Computed values

r2SCAN+U run on monoclinic F4ORhV [P21/c] finished: calculated band gap E_g = 0.00 eV
DFT-r2SCAN run on orthorhombic CaSe3Zr [Pnma] finished: volume per atom = 25.3 Å^3/atom
DFT-r2SCAN run on Zr2AgB3 [P-3m1] finished: modulus of rigidity = 109 GPa, modulus of elasticity = 268 GPa
DFT-r2SCAN run on hexagonal AsCoFe [P-62m] finished: net spin moment = 0.00 μB per atom